Simulation summary

Formula & Space group & Method & Result \\
\hline
BaV2O10As2 & Cc & r2SCAN+U & V/N 13 Å³/atom \\
Ir6Sr5O18 & Im-3 & DFT (r2SCAN) & ε2^inter(0.5 eV) 34; ε2^inter(0.75 eV) 14; ε2^inter(1 eV) 6.8; ε2^inter(1.25 eV) 3.7; ε2^inter(1.5 eV) 2.8; ε2^inter(2 eV) 0.82 \\
CoMnCr2 & F-43m & DFT (r2SCAN) & Cr 3d electron count per atom (filled states) 5.1; Cr 3d-band center vs. EF (occupied states) -2.17 eV; Mn 3d electron count per atom (filled states) 5.7; Mn 3d-band center vs. EF (occupied states) -2.62 eV; Co 3d electron count per atom (filled states) 7.8; Co 3d-band center vs. EF (occupied states) -1.94 eV \\
Pa2CsS5 & Immm & r2SCAN+rVV10 & V/N 26 Å³/atom \\
WSrF5 & C2/c & r2SCAN+U & band-gap shift per unit pressure 13.5 meV/GPa; calculated ∂Eg/∂(ln V) -0.88 eV; calculated volume deformation potential of the minimum direct band gap -0.97 eV; volume scaling exponent of the magnetic moment 0.06; bulk modulus 65.4 GPa \\
RbUOSe2 & P21/m & r2SCAN+rVV10 & magnetic moment 0.0 μB per atom \\
RuScYO6 & P-31c & DFT (r2SCAN) & O 2p electron count per atom (filled states) 4.8; O 2p-band center vs. EF (occupied states) -2.80 eV \\
Os2ZrBa3O9 & P63/mmc & DFT (r2SCAN) & calculated band gap 0.0 eV \\